First-principles data

Formula; Symmetry; Theory; Elastic tensor component C11 [GPa]; Elastic tensor component C12 [GPa]; Elastic tensor component C13 [GPa]; Elastic tensor component C22 [GPa]; Elastic tensor component C23 [GPa]; Elastic tensor component C33 [GPa]
FeAsO4; P-1; r²SCAN+U; 63.3; 37.0; 2.3; 112; 29.3; 139